DFT results

| crystal | system | functional | remark | transition level above valence band of In0.5Ga0.5As (-1/-2) [eV] |
|---|---|---|---|---|
| Ga_As defect near the Al2O3/In0.5Ga0.5As(001) interface with cation termination | 4.7 Å into the In0.5Ga0.5As from interface 2, the lower cation-terminated (001) face of In0.5Ga0.5As against Al2O3, at a site bonded to 2 Ga + 2 In | TASK | one site in one model; the same calculation in HSE06 missed its lab check | 0.66 |